DFT results

Crystal	Symmetry	Case	Functional	Remark	Result
tetragonal Al3Nb	I4/mmm	H in an interstitial position, tetragonal D0_22-ordered, space group I4/mmm (No. 139)	RPBE	not checked against measurements	formation energy above that of the most favorable H site, at the Al-rich extreme where the formation energy of a native defect falls to zero 0.29 eV; formation energy above that of the most favorable H site, at the Nb-rich extreme where the formation energy of a native defect falls to zero 0.00 eV; relative formation energy of H (most stable site = 0) at chemical potentials midway between the two limits 0.00 eV
VSi2	P6222	interstitial H	r2SCAN	not checked against measurements	formation energy above that of the most favorable H site, at the V-rich extreme where the formation energy of a native defect falls to zero 0.00 eV; formation energy above that of the most favorable H site, at the Si-rich extreme where the formation energy of a native defect falls to zero 0.46 eV; relative formation energy of H (most stable site = 0) at chemical potentials midway between the two limits 0.00 eV
orthorhombic ZrSi2	Cmcm	off-center substitutional H at the Si site, Wyckoff 4c site of Si, shortest interatomic distance 2.39 Å (to Si)	PBEsol	not checked against measurements	formation energy above that of the most favorable H site, at the Zr-rich extreme where the formation energy of a native defect falls to zero 0.00 eV; formation energy above that of the most favorable H site, at the Si-rich extreme where the formation energy of a native defect falls to zero 1.24 eV; relative formation energy of H (most stable site = 0) at chemical potentials midway between the two limits 0.00 eV
Mo3Si	Pm-3n	off-center H on Mo's site	r2SCAN	not checked against measurements	formation energy above that of the most favorable H site, at the Mo-rich extreme where the formation energy of a native defect falls to zero 1.56 eV; formation energy above that of the most favorable H site, at the Si-rich extreme where the formation energy of a native defect falls to zero 0.59 eV; relative formation energy of H (most stable site = 0) at chemical potentials midway between the two limits 1.08 eV